Zr2HfC [P63/mmc, No. 194] by PET-OMat-S (machine-learned potential) -> volume per atom 18.5 Å³ per atom